First-principles data

HSE gives substitutional nitrogen on the oxygen site adjacent to substitutional strontium on the hafnium site (N_O–Sr_Hf) in baddeleyite-type hafnium oxide (charge +2, spin 1/2, on the O site with 3 Hf at a mean 2.08 Å, about C1 symmetry, nucleus: N with 2 O at 1.34 to 1.38 Å, 3 Hf at 2.44 to 2.91 Å and 1 Sr at 2.99 Å, part of the defect and with the most spin) a p-projected spin magnetization within the atom's PAW sphere of 0.507 electrons.
HSE gives substitutional nitrogen on the oxygen site adjacent to substitutional yttrium on the zirconium site (N_O–Y_Zr) in HZO (Pc, no. 7) (polar orthorhombic phase, Hf and Zr in alternate (001) planes, charge +3, spin 1/2, on the O site with 1 Hf and 2 Zr at a mean 2.11 Å, about C1 symmetry, nucleus: N with 2 O at 1.33 to 1.35 Å, 2 Hf at 2.25 to 2.72 Å and 1 Y at 2.35 Å, part of the defect and with the most spin) a p-projected spin magnetization within the atom's PAW sphere of 0.397 electrons.